Simulation summary

1. a-SiO2 (4.1 OH/nm²), reaction O-H* + HfCpCl3 → O-Hf(C5H5)Cl2* + HCl (HfCpCl3 = trichloro(cyclopentadienyl)hafnium), 1.45 nm² supercell, gas pressure 10 Pa: transition-state theory on HSE06-D3(BJ)//r2SCAN+rVV10 (remark: not checked against measurements; one patch of a glass that a learned potential made; the slab has a lower form) Arrhenius activation energy for desorption of the gaseous product at 250 °C 0.28 eV, log10[k_des(product) (s⁻¹)] at 250 °C 11.7
2. Cu2O(100) with a bridging OH density of 5.6 nm⁻², as a model of the native oxide on Cu, reaction O-H* + Ru(acac)2(CO)2 → O-Ru(acac)(CO)2* + Hacac (Ru(acac)2(CO)2 = bis(acetylacetonato)dicarbonylruthenium), 1.43 nm² supercell, gas pressure 10 Pa: transition-state theory on rev-vdW-DF2//r2SCAN+rVV10 (remark: not checked against measurements) Arrhenius activation energy for desorption of the gaseous product at 250 °C 1.06 eV, log10[k_des(product) (s⁻¹)] at 250 °C 8.4
3. a-Ta2O5 (4.7 OH/nm²), reaction Mo(CO)6 → Mo(CO)5* + CO, 1.27 nm² supercell, gas pressure 10 Pa: transition-state theory on ωB97M-V//r2SCAN+rVV10 (remark: not checked against measurements; one patch of a glass that a learned potential made; the slab has a lower form) Arrhenius activation energy for desorption of the gaseous product at 250 °C 0.22 eV, log10[k_des(product) (s⁻¹)] at 250 °C 12.1
4. amorphous TiO2 with 4.1 OH per nm², reaction O-H* + Ru(EtCp)2 → O-Ru(EtCp)* + EtCpH (Ru(EtCp)2 = bis(ethylcyclopentadienyl)ruthenium) at a full inhibitor layer of bis(dimethylamino)dimethylsilane (bound by SiMe2(NMe2)2 + H* → SiC4H12N* + C2H7N; 2.0 per nm²), less one molecule per cell,, 1.46 nm² cell, gas at 10 Pa: transition-state theory on rev-vdW-DF2//r2SCAN+rVV10 (remark: not checked against measurements; one patch of a glass that a learned potential made; with estimated vibrations) Arrhenius activation energy for desorption of the gaseous product at 250 °C 1.36 eV, log10[k_des(product) (s⁻¹)] at 250 °C 5.1
5. a-Al2O3 (7.2 OH/nm²), reaction [C8H17S]* + MoO2Cl2 → Cl* + [C8H17S]MoO2Cl at a full inhibitor layer of 1-octanethiol (bound by OctSH + OH* → C8H17S* + H2O; 4.5 per nm²), less one molecule per cell,, 1.11 nm² supercell, gas pressure 10 Pa: transition-state theory on HSE06-D3(BJ)//r2SCAN+rVV10 (remark: not checked against measurements; one patch of a glass that a learned potential made; the slab has a lower form; with estimated vibrations) Arrhenius activation energy for desorption of the gaseous product at 400 °C 1.29 eV, log10[k_des(product) (s⁻¹)] at 400 °C 9.7
6. amorphous HfO2 with 6.7 OH per nm², reaction O-H* + MoCl5 → O-MoCl4* + HCl at a full inhibitor layer of butylphosphonic acid (bound by BuPO3H2 + OH* → PC4H10O3* + H2O; 3.3 per nm²), less one molecule per cell,, 1.19 nm² cell, gas at 10 Pa: transition-state theory on r2SCAN+rVV10 (remark: not checked against measurements; a product has no bond to the surface, and might desorb; one patch of a glass that a learned potential made; the separated products may be too high; with estimated vibrations) Arrhenius activation energy for desorption of the gaseous product at 400 °C 0.63 eV, log10 of the product desorption prefactor in s⁻¹ (400 °C) 16.7, log10[k_des(product) (s⁻¹)] at 400 °C 12.0
7. disordered RuO2 layer on Ru(0001), with 3.8 OH per nm² (a model of ruthenium's native oxide), reaction O-H* + MoOCl4 → O-MoOCl3* + HCl, 1.57 nm² supercell, gas pressure 10 Pa: transition-state theory on optB88-vdW//r2SCAN+rVV10 (remark: not checked against measurements; its electronic state is in doubt; one patch of a glass that a learned potential made; other bonds change too; with estimated vibrations) Arrhenius activation energy for desorption of the gaseous product at 250 °C 0.44 eV, log10[k_des(product) (s⁻¹)] at 250 °C 11.0
8. TiN(111), with a full layer of O in the places of the next N, and H on one O in three, reaction O-H* + WF6 → O-WF5* + HF, 0.93 nm² cell, gas at 10 Pa: transition-state theory on rev-vdW-DF2//r2SCAN+rVV10 (remark: not checked against measurements) Arrhenius activation energy for desorption of the gaseous product at 250 °C 0.16 eV, log10[k_des(product) (s⁻¹)] at 250 °C 12.7
9. amorphous Si2N2O with surface coverages of 1.7 nm⁻² for NH2, 3.4 nm⁻² for OH and 3.4 nm⁻² for NH, reaction N-H* + PCl3 → N-PCl2* + HCl, 1.18 nm² supercell, gas pressure 10 Pa: transition-state theory on rev-vdW-DF2//r2SCAN+rVV10 (remark: not checked against measurements; its edge-sharing tetrahedra may be unusually reactive; one patch of a glass that a learned potential made; the adsorbed by-product has given its proton to another atom; the slab has a lower form) Arrhenius activation energy for desorption of the gaseous product at 250 °C 0.59 eV, log10[k_des(product) (s⁻¹)] at 250 °C 10.8
10. H-capped silicon (100)-(2×1) surface, one H on each atom of the dimers, reaction Mo(C6H6)2 → Mo(C6H6)* + C6H6, 1.18 nm² supercell, gas pressure 10 Pa: transition-state theory on optB88-vdW//r2SCAN+rVV10 (remark: not checked against measurements; other bonds change too) Arrhenius activation energy for desorption of the gaseous product at 250 °C 0.39 eV, log10[k_des(product) (s⁻¹)] at 250 °C 11.3
11. amorphous Si3N4 with 4.3 NH2 and 4.3 NH per 100 Å² of surface, reaction NH2* + OctPO3H2 → C8H18O3P* + NH3 (OctPO3H2 = octylphosphonic acid), 2.33 nm² supercell, gas pressure 10 Pa: transition-state theory on r2SCAN+rVV10 (remark: not checked against measurements; its edge-sharing tetrahedra may be unusually reactive; one patch of a glass that a learned potential made; other bonds change too; the slab has a lower form; with estimated vibrations) Arrhenius activation energy for desorption of the gaseous product at 250 °C 0.82 eV, log10 of the product desorption prefactor in s⁻¹ (250 °C) 16.3, log10[k_des(product) (s⁻¹)] at 250 °C 8.4
12. native oxide of tungsten, modeled as amorphous WO3 with 4.1 OH per nm², reaction Ru(tmm)(CO)3 → Ru(tmm)(CO)2* + CO (Ru(tmm)(CO)3 = tricarbonyl(trimethylenemethane)ruthenium) at a full inhibitor layer of (dimethylamino)trimethylsilane (bound by SiMe3(NMe2) + H* → SiC3H9* + C2H7N; 2.7 per nm²), less one molecule per cell,, 1.46 nm² supercell, gas pressure 10 Pa: transition-state theory on r2SCAN+rVV10 (remark: not checked against measurements; one patch of a glass that a learned potential made; with estimated vibrations) Arrhenius activation energy for desorption of the gaseous product at 250 °C 0.23 eV, log10 of the product desorption prefactor in s⁻¹ (250 °C) 14.1, log10[k_des(product) (s⁻¹)] at 250 °C 11.8
13. amorphous MoO3 with 4.1 × 10¹⁴ OH/cm² (model of Mo native oxide), reaction O-H* + Ru(EtCp)2 → O-Ru(EtCp)* + EtCpH (Ru(EtCp)2 = bis(ethylcyclopentadienyl)ruthenium), 1.46 nm² supercell, gas pressure 10 Pa: transition-state theory on optB88-vdW//r2SCAN+rVV10 (remark: not checked against measurements; one patch of a glass that a learned potential made) Arrhenius activation energy for desorption of the gaseous product at 250 °C 1.12 eV, log10[k_des(product) (s⁻¹)] at 250 °C 7.9
14. a-InGaZnO4 (6.9 OH/nm²), reaction O-H* + Hf(NMe2)4 → O-Hf(NMe2)3* + HNMe2 (Hf(NMe2)4 = tetrakis(dimethylamido)hafnium), 1.16 nm² supercell, gas pressure 10 Pa: transition-state theory on optB88-vdW//r2SCAN+rVV10 (remark: not checked against measurements; a lower, reacted state exists; one patch of a glass that a learned potential made; the slab has a lower form) Arrhenius activation energy for desorption of the gaseous product at 250 °C 0.84 eV, log10[k_des(product) (s⁻¹)] at 250 °C 10.6
15. hydroxylated m-ZrO2(-111) with 4.5 bridging OH/nm², reaction O-H* + MoOF4 → O-MoOF3* + HF, 1.33 nm² supercell, gas pressure 10 Pa: transition-state theory on ωB97M-V//r2SCAN+rVV10 (remark: not checked against measurements; other bonds change too) Arrhenius activation energy for desorption of the gaseous product at 250 °C 0.80 eV, log10[k_des(product) (s⁻¹)] at 250 °C 8.1
16. AlN(0001), with NH2 on three in four of the top Al atoms and NH3 on the rest, reaction N-H* + MoOF4 → N-MoOF3* + HF, 1.00 nm² cell, gas at 10 Pa: transition-state theory on optB88-vdW//r2SCAN+rVV10 (remark: not checked against measurements; other bonds change too; the polar slab has an unscreened field; with estimated vibrations) Arrhenius activation energy for desorption of the gaseous product at 250 °C 0.62 eV, log10[k_des(product) (s⁻¹)] at 250 °C 9.3